Within harmonic transition-state theory on r2SCAN+rVV10//rev-vdW-DF2, Ni(CH3N(CH3)CH2CHN(CH3)CH3)Cl2* → NiCl2* + CH3N(CH3)CH2CHN(CH3)CH3* on the Si-terminated NiSi2(111) surface (remark: the same calculation in rev-vdW-DF2 missed its lab check on barriers; the path may rise further; only an estimate, as no saddle converged) is found to have a log10 of the forward rate constant in s⁻¹ (200 °C) of 12.2, a log10 of the forward rate constant in s⁻¹ (300 °C) of 12.2, a log10 of the forward rate constant in s⁻¹ (400 °C) of 12.2 and a log10 of the backward rate constant in s⁻¹ (300 °C, per site at unit coverages) of 1.4.
Within DFT (r2SCAN), a free-standing 1.23 nm thick (111) film of CoSi2 (space group Fm-3m) (12 atomic layers, both faces Si-terminated and cut 0.77 Å above the next Co layer, with 8.2 N atoms/nm² adsorbed in an ordered layer on the top face, 300 K, current along [10-1], by projection on atomic spheres) (remark: the adsorbed layer is unstable against desorbing as molecules) is found to have a share of the ballistic conductance (layer 6 from the top, Si) of 2.4 %, a share of the ballistic conductance (layer 7 from the top, Si) of 2.7 %, a share of the ballistic conductance (layer 8 from the top, Co) of 18.5 %, a share of the ballistic conductance (layer 9 from the top, Si) of 2.6 %, a share of the ballistic conductance (layer 10 from the top, Si) of 3.0 % and a share of the ballistic conductance (layer 11 from the top, Co) of 24.0 %.
Within ωB97M-V//ωB97X-D3(BJ), IF2⁻ formation by electron attachment to gas-phase IF3 with loss of a neutral fluorine atom (remark: not checked against measurements) is found to have a thermochemical threshold energy at 0 K of -1.06 eV.
the gas-phase reaction ZnCl(NEtMe) → ZnCl(NHMe) + C2H4 was studied in ωB97M(2)//PBE0-D3(BJ) (remark: not checked against measurements), where its reaction enthalpy at 298 K equals 86.9 kJ/mol.
Substitutional arsenic on the zinc site in wurtzite ZnO (space group P6_3mc) (charge +2, spin 1/2, about C3v symmetry, nucleus: Zn with 4 O at 1.93 to 2.09 Å, 3.33 Å from the atom with the most spin, mean of 6 alike) was studied in DD-PBE0 on HSE06 geometries (remark: this charge is never the stable one), where its quadrupole coupling eQVzz/h of ⁶⁷Zn equals 23.8 MHz and its net spin on the atom (in its Voronoi cell) equals 0.008 electrons.
Within transition-state theory on r2SCAN+rVV10, HfCl4 adsorbed on a full inhibitor layer of trimethoxy(propyl)silane (bound by Si(nPr)(OMe)3 + H* → SiC5H13O2* + CH4O; 1.6 per nm²) on amorphous Ta2O5 with 4.7 OH/nm² (1.27 nm² slab cell, gas phase at 10 Pa) (remark: not checked against measurements; one patch of a glass that a learned potential made; the slab has a lower form; with estimated vibrations) is found to have a log10 of the equilibrium fractional coverage by the intact molecule, ignoring reactions (250 °C) of -0.1.
Within hybrid DFT (HSE06), substitutional fluorine on the carbon site in 4H-SiC (space group P6_3mc) (at the k site of C, total magnetic moment 1 μ_B for q = +2 and 0 μ_B for q = +1) (remark: one charge is never the lowest (negative U)) is found to have a transition level above valence band (+2/+1) of 1.02 eV and a transition level below conduction band (+2/+1) of 2.12 eV.
Within CCSD(T)//ωB97X-D3(BJ), dissociative ionization of gaseous FeCl2 into FeCl + Cl⁺ + 2 e⁻ by electron impact (remark: not checked against measurements; a ground state's spin is unsure) is found to have a thermochemical threshold energy at 0 K of 17.58 eV.
thiophene adsorbed on bare NiSi(010), in the setting Pnma, whose b is the shortest axis (coverage 0.89 per nm², intact) was studied in rev-vdW-DF2 (remark: may include a relaxation of the slab itself; the thin slab distorts; the surface is metastable, as it has a lower form), where its shortest bond from adsorbate C to surface Si equals 1.95 Å.
A C atom (bonded to 3 C) of intact adsorbed Pt(MeCp)Me3 on Mo(110) (clean surface) (0.89 nm⁻² coverage) was studied in RPBE ΔSCF on r2SCAN+rVV10 geometries (remark: its lab check passed, but had no case like this; partly dissociated, with a bond stretched by over 18%), where its core-level C 1s binding energy (from the Fermi level, calibrated to one measured line) equals 283.84 eV.
gaseous SiMe2(SiMe3)⁺ (singlet, cation of: dimethyl(trimethylsilyl)silicon) was studied in ωB97X-D3(BJ), where its Si-C distance (center to ligand) equals 1.835 Å, its Si-Si distance equals 2.364 Å, its C-Si-C angle (at the central atom) equals 114 degrees, its smallest C-Si-Si angle (at the central atom) equals 121 degrees and its largest C-Si-Si angle (at the central atom) equals 124 degrees.
Substitutional nitrogen on the oxygen site adjacent to substitutional silicon on the zirconium site in monoclinic ZrO2 (net charge +3, at the O lattice position having 3 Zr atoms 2.05 to 2.16 Å away) was studied in DFT (r2SCAN) (remark: such values missed their lab check, which had only other elements), where its initial-state Zr 3d binding-energy shift from the perfect crystal (one atom 2.8 Å from the defect's centre) equals 0.65 eV and its initial-state Zr 3d binding-energy shift from the perfect crystal (one atom 3.5 Å from the defect's centre) equals 0.62 eV.